DFT results

compound; space group; theory; remark; formation energy [eV per atom]
SrCaSn4; P2/m, No. 10; BEEF-vdW; -; -0.44
Ni7Pb; P-6m2, No. 187; r²SCAN; doubtful: it includes the strain energy of another functional's geometry; 0.19